According to r²SCAN+rVV10, VTi2S6 [P-1] has a K_0 of 41 GPa.
At the r²SCAN+U level, GdNiB5O10 [P21/c] shows a K_0 of 169 GPa.